Formula	Case	Theory	Remark	log₁₀ of the net reaction rate per surface site (s⁻¹) at 150 °C, side reactions ignored	log₁₀ of the net reaction rate per surface site (s⁻¹) at 250 °C, side reactions ignored	log₁₀ of the net reaction rate per surface site (s⁻¹) at 350 °C, side reactions ignored
amorphous SiO2 surface bearing 4.1 OH groups per nm²	reaction O-H* + Ru(tmm)(CO)3 → O-Ru(CO)3(tmm·H)* (Ru(tmm)(CO)3 = tricarbonyl(trimethylenemethane)ruthenium) at a full inhibitor layer of pivalic acid (bound by tBuCOOH + OH* → C5H9O2* + H2O; 2.8 per nm²), A = 1.45 nm², P = 10 Pa	transition-state theory on rev-vdW-DF2//r2SCAN+rVV10	not checked against measurements; one patch of a glass that a learned potential made; the product can fall back, so it assumes a further step that takes 1 s; the slab has a lower form; with estimated vibrations	-23.3	-21.5	-20.3